Calculated properties

When As substituting for Se (site 4 of 8) in a sheet of SnGeSb4Se8 (6.25% As) is calculated with LAK, the calculated widest band gap in the vicinity of the Fermi level is 0.482 eV and the calculated highest occupied to lowest unoccupied eigenvalue gap is 0.000 eV.